formula & space group & theory & result \\
\hline
TlAlS$_2$ & I4/mcm, #140 & r²SCAN+rVV10 & ρ 5.28 g cm⁻³; formation energy with respect to competing phases 30 meV per atom; cohesive energy 4.08 eV per atom \\
K$_2$VO$_2$N & Cmce, #64 & HSE06 hybrid DFT & computed minimum direct band gap 2.85 eV \\
Li$_2$ZnSb & F$\bar{4}$3m, #216 & r²SCAN+rVV10 & solar absorption efficiency of a flat surface 43 %; plasmonic quality factor −ε$_1$/ε$_2$ at 555 nm 0.68; reflectance at 555 nm 60 %; visible light transmittance of a film 10 nm thick 35 %; polarization-dependent reflectance difference (555 nm) 0 points; intermediate principal plasma energy normalized to the largest 1 \\
Ra$_3$Au$_2$ & R$\bar{3}$m, #166 & linear response in r²SCAN & λ$_{ep}$ (r2SCAN) 0.13 \\